First-principles data

[CHGNet 0.3.0 (machine-learned potential)] Ba3Mn2O3S4 (space group P63): elastic modulus C44 = 13.06 GPa, Poisson's ratio ν_H in the Hill approximation = 0.369, longitudinal sound velocity v_l (polycrystalline) = 3.557 km s⁻¹, transverse elastic wave velocity in the polycrystal = 1.621 km s⁻¹, θ_D from the mean sound velocity = 192.4 K
[r²SCAN] Co-Ir compound CoIr3 (space group Pm-3m): mean density of states in a window of roughly ±0.2 eV centred on E_F = 1.373 states/eV per atom, Fermi-surface average of v_F = 4.125 10⁵ m/s, Voigt–Reuss–Hill shear modulus = 202.1 GPa, Hill Young's modulus E_H = 508.4 GPa, elastic modulus C11 = 560.1 GPa, elastic modulus C12 = 245.1 GPa
[rev-vdW-DF2] VMo2TaSe8 (space group P3m1), -0.75% uniaxial strain along [11-20]: calculated energy gap = 0.00 eV
[PET-OMat-S (machine-learned potential)] Ta3Ni4 (space group I4/mmm): elastic modulus C44 = 91.20 GPa, Poisson's ratio ν_H in the Hill approximation = 0.343
[r²SCAN] HfNb3C2P2 (space group P3m1): V/N = 14.0 Å³/atom
[MACE-MPA-0 (machine-learned potential)] lithium silver scandium selenide LiAgSc2Se4 (space group I-4) (remark: without LO-TO splitting): highest Γ-point phonon frequency = 258 cm^-1
[rSCAN] indium gallium scandium antimonide In4GaScSb6 (space group Pmm2) (remark: doubtful: it includes the strain energy of another functional's geometry): formation energy from the elements = -0.28 eV per atom
[LDA] Co3Pd2Fe3 (space group P3m1) (remark: doubtful): total magnetic moment per atom = 0.52 μB/atom
[MACE-MPA-0 (machine-learned potential)] potassium palladium silver oxide K5PdAgO2 (space group P4/mmm), +1% uniaxial strain along [001]: V/N = 30.6 Å³/atom
[PBEsol] In6AlAs6Sb (space group R3m): formation energy from the elements = -0.18 eV per atom
[r²SCAN] potassium cadmium zinc arsenide KCd2Zn2As3 (space group R-3m): unit-cell parameter a = 4.236 Å, lattice parameter c = 37.85 Å, density = 5.246 g cm⁻³, average nearest-neighbor distance = 2.671 Å
[HSE06] Pt-Co-Al compound Pt4CoAl5 (space group P4/mmm): calculated energy gap = 0.00 eV
[r2SCAN+D3(BJ)] SiCl4 (space group I-43m), on the lattice of SiBr4: calculated minimum vertical band gap = 6.764 eV
[r²SCAN] Mg-Y-Pt-Cu compound Mg3Y3PtCu2 (space group P-62m), at 4 GPa: ΔV/V = -5.066 %
[LDA] RbAgC2 (space group P42/mmc), on the lattice of CsAgC2 (remark: doubtful: it relaxed to a cell whose proportions differ from the given one's by over 8%): hole effective mass m_h* harmonically averaged over directions = 1.076 mₑ
[PBEsol] Ir-Ag-Cu compound IrAgCu2 (space group P2/m): mean density of states in a window of roughly ±0.2 eV centred on E_F = 0.702 states/eV per atom, Fermi-surface average of v_F = 3.963 10⁵ m/s